DFT results

3C-silicon carbide, (110) facet, H-terminated 7.7 Å slab; WC (remark: doubtful: it includes the strain energy of another functional's geometry); E_surf with the bulk solid and H2 molecules as reference states -0.087 J/m^2
2H-SiGe, (11-20) facet, H-terminated 7.9 Å slab; r²SCAN; E_surf with the bulk solid and H2 molecules as reference states 0.241 J/m^2
diamond cubic silicon (Fd-3m, No. 227), (111) facet, H-terminated 19.0 Å slab; PET-OMat-S (machine-learned potential); E_surf with the bulk solid and H2 molecules as reference states 0.061 J/m^2
lonsdaleite germanium, (11-20) facet, H-terminated 10.0 Å slab; SevenNet-l3i5+D3(BJ) (machine-learned potential); E_surf with the bulk solid and H2 molecules as reference states 0.593 J/m^2
SnGe (F-43m), (110) surface, 4.3 Å film, hydrogen-capped; GGA-PBE; E_surf with the bulk solid and H2 molecules as reference states 0.405 J/m^2
α-Sn (Fd-3m), (110) surface, 9.2 Å film, hydrogen-capped; GGA-PBEsol; E_surf with the bulk solid and H2 molecules as reference states 0.473 J/m^2
GeSi5 (I-4m2, No. 119), (100) facet, H-terminated 5.8 Å slab; r²SCAN (remark: doubtful: it includes the strain energy of another functional's geometry); E_surf with the bulk solid and H2 molecules as reference states 0.182 J/m^2
SnGe3 (R3m), (11-20) surface, 6.3 Å film, hydrogen-capped; SevenNet-0 (machine-learned potential); E_surf with the bulk solid and H2 molecules as reference states 0.112 J/m^2
cubic diamond (carbon), (111) facet, H-terminated 6.2 Å slab; r²SCAN+D4 (remark: doubtful: it includes the strain energy of another functional's geometry); E_surf with the bulk solid and H2 molecules as reference states -0.796 J/m^2